DFT results

| Compound | Space group | Functional | Result |
|---|---|---|---|
| Al3CuLa4O12 | P-1 | DFT (r2SCAN) | average volume per atom 11.1 Å³ per atom |
| Mo6Zn3GaN2 | R32 | DFT (r2SCAN) | formation energy per atom -0.21 eV per atom |